Within r2SCAN+rVV10, Y substituting for Zr at the 180° domain wall on (010) in ferroelectric orthorhombic (Pca2_1) ZrO2 (tetragonal mode in antiphase across the wall, in-register polar layers (Pbca-like), -1 charge state, defect position (0, 0, 0) in nonpolar parent cell units, one defect every 54 Å² of wall) is found to have a smallest Y bond length, most stable domain-wall configuration of 2.17 Å, a Bader charge of Y at its most stable site at the domain wall of 2.25 e, a smallest Y bond length, lower-energy domain of 2.16 Å and a Bader atomic charge of Y in the domain where it is most stable of 2.25 e.
Within r2SCAN+rVV10, Y in place of Hf at the 180° domain wall on (110) in polar orthorhombic (Pca21) Hf0.5Zr0.5O2 (with the tetragonal pattern reversed and the polar layers in register, cations ordered in planes that alternate along c, charge -1, defect at (0.5, 0.5, 0) of the non-polar parent's cell, one defect per 74 Å² of wall) is found to have a smallest Y bond length, most stable domain-wall configuration of 2.15 Å, a Bader charge of Y at its most stable site at the domain wall of 2.24 e, a smallest Y bond length, lower-energy domain of 2.15 Å and a Bader atomic charge of Y in the domain where it is most stable of 2.24 e.
the Y-for-Al and O-for-N co-substitution pair at the (11-20) 180° domain wall of wurtzite-structure AlN (armchair inversion domain wall, net defect charge +1, positions (0.333, 0.667, 0) and (-0.333, 0.333, 0) in the non-polar parent unit cell, 107 Å² of wall per defect pair) was studied in r2SCAN+rVV10, where its smallest Y bond length, most stable domain-wall configuration equals 2.11 Å, its Bader charge of Y at its most stable site at the domain wall equals 2.00 e, its smallest O bond length, most stable domain-wall configuration equals 1.85 Å, its Bader charge of O at its most stable site at the domain wall equals -1.73 e, its smallest Y bond length, lower-energy domain equals 2.13 Å and its Bader atomic charge of Y in the domain where it is most stable equals 2.00 e.